Simulation summary

| Formula | Space group | System | Method | Calculated smallest direct gap [eV] |
|---|---|---|---|---|
| Hf2ZrSiO8 | Cm | at 10 GPa | GGA-PBE | 3.646 |
| Ga2 S1 Se1 | - | 2D sheet | r²SCAN | 2.777 |